We ran PBEsol+D3 on a neutral Li(Cd) center in CdLi4P2 in R-3m (28-atom supercell, elemental reference states) and found that its formation energy is 0.29 eV.

We ran DFT-PBEsol on the InPd4Y5 (101) surface in P4/mmm (slab thickness = 13.7 Å) and found that its work function is 3.77 eV.

When the Al4CuPdCa2 (010) surface in Amm2 (slab thickness = 4.2 Å) is calculated with hybrid DFT (HSE06), the work function is 3.09 eV.

When the (11-20) surface of CoAuIn3 in P3m1 (4.5 Å film) is calculated with r2SCAN+rVV10, the work function is 4.33 eV.

We ran hybrid DFT (HSE06) on the CuPd2Zr (100) surface in Pmmn (slab thickness = 4.6 Å) (remark: doubtful: it includes the strain energy of another functional's geometry) and found that its γ_surf is 1.48 J/m^2.

When a W(Cu) center in 3R-copper(I) aluminate (on 1 of 16 sublattice sites) is calculated with HSEsol, the calculated energy of the lowest unoccupied state relative to the highest occupied state is 1.288 eV, the total magnetization of the cell is 4.993 Bohr magnetons and the maximum local spin moment is 2.991 Bohr magnetons.

We ran DFT (r2SCAN) on a neutral Ir(Al) center (next to 3 Ir) in Al4CuAg2Ir in P3m1 (supercell of 32 atoms) and found that its D(E) averaged from about 0.4 eV below to about 0.4 eV above E_F is 0.280 states/eV per atom.

When Ti4PdAu in P4/mmm is calculated with DFT-PBEsol, the incompressibility is 151 GPa.

We ran DFT (r2SCAN) on BiSc6Sb2Se3 in C2/m and found that its ρ_calc is 5.748 g/cm3, its nearest-neighbor distance averaged over all atoms is 2.797 Å, its a is 6.946 Å, its b is 12.03 Å, its c-axis lattice parameter is 7.023 Å and its conventional-cell β is 109.3 degrees.

We ran DFT (r2SCAN) on the GaNiPt4 (100) surface in Cmmm (slab thickness = 7.8 Å) and found that its net magnetic moment μ is 0.22 μ_B/atom.

When Pd12Ca in P6/mmm is calculated with optB86b-vdW, the D(E) averaged from about 0.4 eV below to about 0.4 eV above E_F is 1.436 states/eV per atom.

We ran DFT (r2SCAN) on Ba2Pt8As in Cm and found that its D(E) averaged from about 0.4 eV below to about 0.4 eV above E_F is 0.478 states/eV per atom.

When the (010) surface of Co4PdNi3 in C2/m (6.3 Å film) is calculated with EAM (force field), the γ_surf is 2.05 J/m^2.

We ran r2SCAN+SOC on the PdTl2ClBr3 (010) surface in Amm2 (slab thickness = 10.1 Å) (remark: doubtful: it includes the strain energy of another functional's geometry) and found that its γ_surf is 0.16 J/m^2.

When Sr2Ba2P2O in I4/mmm is calculated with DFT (LDA), the c13 is 26.68 GPa, the c33 is 102.6 GPa, the c44 is 21.45 GPa, the Voigt-Reuss-Hill Poisson ratio ν_VRH is 0.260, the polycrystalline longitudinal sound velocity is 4.566 km s⁻¹ and the isotropic aggregate V_S is 2.602 km s⁻¹.

When Ga4CuIr3Sr2 in P-4m2 is calculated with r2SCAN+SOC, the D(E) averaged from about 0.4 eV below to about 0.4 eV above E_F is 0.441 states/eV per atom.

When Bi2ZnLa6 in P-62m is calculated with DFT (r2SCAN), the a is 8.726 Å and the c-axis lattice parameter is 4.532 Å.

We ran DFT (r2SCAN) on the (100) surface of TiPt3 in I4/mmm (9.7 Å film) and found that its D(E) averaged from about 0.2 eV below to about 0.2 eV above E_F is 0.751 states/eV per atom.

We ran BEEF-vdW on the Zn2WTi5 (100) surface in I4/mmm (slab thickness = 11.3 Å) and found that its D(E) averaged from about 0.2 eV below to about 0.2 eV above E_F is 1.482 states/eV per atom.

When Au2InSb in R-3m is calculated with r2SCAN+SOC, the D(E) averaged from about 0.2 eV below to about 0.2 eV above E_F is 0.433 states/eV per atom and the mean Fermi speed is 10.76 10⁵ m/s.

We ran EAM (force field) on CuCo2Ti3 in P-3m1 and found that its c44 is 31.59 GPa, its Voigt-Reuss-Hill Poisson ratio ν_VRH is 0.384, its polycrystalline longitudinal sound velocity is 5.143 km s⁻¹, its isotropic aggregate V_S is 2.229 km s⁻¹ and its θ_D from elastic constants is 308.5 K.

When Ge2Bi2S5 in P-3m1 is calculated with hybrid DFT (HSE06), the calculated E_g^dir is 1.024 eV and the hole effective mass (harmonic mean over directions) is 0.372 m0.

When the (101) surface of tetragonal scheelite BiVO4 in I41/a (4.7 Å film) is calculated with DFT-PBEsol, the electron affinity is 3.58 eV.

We ran HISS on the GaPtBa2 (11-20) surface in R3m (slab thickness = 9.0 Å) (remark: doubtful: it includes the strain energy of another functional's geometry) and found that its γ_surf is 0.46 J/m^2.

When MgZn3SSe3 in Cm is calculated with hybrid DFT (HSE06), the calculated E_g^dir is 2.744 eV.

When Fe2ErSi2 in I4/mmm is calculated with PBEsol+SOC, the D(E) averaged from about 0.2 eV below to about 0.2 eV above E_F is 2.058 states/eV per atom, the maximum local spin moment is 2.443 Bohr magnetons and the largest orbital moment magnitude on any atom is 3.284 Bohr magnetons.

We ran DFT (r2SCAN) on the Ga4Cu2YCa (110) surface in Amm2 (slab thickness = 3.6 Å) and found that its γ_surf is 1.09 J/m^2.

We ran hybrid DFT (HSE06) on Pt4Rh5 in I4/mmm and found that its D(E) averaged from about 0.2 eV below to about 0.2 eV above E_F is 1.124 states/eV per atom.

We ran WC on a Ga(Cd) center in Zn2CdMg2O5 in C2 (on 1 of 4 sublattice sites) and found that its calculated width of the largest electronic gap close to E_F is 1.358 eV and its calculated energy of the lowest unoccupied state relative to the highest occupied state is 0.000 eV.

When a (001)-oriented film of calcium fluorotitanate (around 8 angstroms thick, outermost fluorine swapped out for hydrogen) is calculated with rev-vdW-DF2, the E_vac − E_VBM is 6.98 eV.

We ran DFT (r2SCAN) on a Se(P) center in ZnRbP in P-6m2 (on 1 of 12 sublattice sites) and found that its a is 4.091 Å, its c-axis lattice parameter is 5.473 Å, its ⟨d_NN⟩ (dopant site, 3-fold coordination) is 2.563 Å and its relative change in volume per atom is 1.278 %.

We ran hybrid DFT (HSE06) on the (010) surface of Au3In5Sb in Imm2 (7.0 Å film) (remark: doubtful: it includes the strain energy of another functional's geometry) and found that its γ_surf is 0.58 J/m^2.